Hf2N2S in P-3m1 by GGA-PBEsol => energy per atom referenced to the P63/mmc structure 17.69 meV atom⁻¹
HfNb3O8 in Immm, -1.6% biaxial strain in the (001) plane by r²SCAN => theoretical energy gap 0.00 eV
alpha-quartz silica, +2% biaxial strain in the (0001) plane by Vashishta (force field) => strain energy 2.274 meV atom⁻¹, mean in-plane stress (negative in compression) 1.383 GPa
Fe2CoNi in P4/mmm, #123, -2.25% biaxial strain in the (001) plane, other dimensions held by LDA => DOS within ~0.2 eV of EF 1.262 states/eV per atom, average band velocity magnitude at EF 2.212 10⁵ m/s, DOS spin polarization near EF -76.52 %, largest local spin magnetic moment μ_spin 2.606 Bohr magnetons
HfZr3O8 in I-42m, #121, at 3 GPa by GGA-PBEsol => volume per atom 10.9 A^3/atom
CdI2-type nickel dioxide by PBE+D3(BJ) => volume per atom 10.1 A^3/atom
Ti2PtAg in P4/mmm by GGA-PBE => DOS within ~0.2 eV of EF 1.229 states/eV per atom
LiCuO2 in C2/m, #12 by LDA (VWN) => theoretical energy gap 0.28 eV
NbWCr2N2 in P4mm by PET-OMat-S (machine-learned potential) => VRH shear modulus G 136.2 GPa, modulus of elasticity (Hill average) 355.1 GPa, elastic stiffness coefficient c11 482.7 GPa, elastic stiffness coefficient c12 342.9 GPa, elastic stiffness coefficient c13 146.0 GPa, elastic stiffness coefficient c33 504.4 GPa
InGaN2 in P3m1 by GFN1-xTB (tight binding) => min. optical phonon freq. at Γ (imag. as negative) 78.71 1/cm
Al4PAs3 in R3m, #160, +3% biaxial strain in the (0001) plane, other dimensions held by GFN1-xTB (tight binding) => strain energy 18.04 meV atom⁻¹, mean in-plane stress (negative in compression) 4.109 GPa
ε-Ag3Sn in Pmmn, +1.5% uniaxial strain along [100] by GGA-PBE => distance from silver to the furthest atom in its first coordination sphere 3.057 angstrom, average transverse strain -0.520 %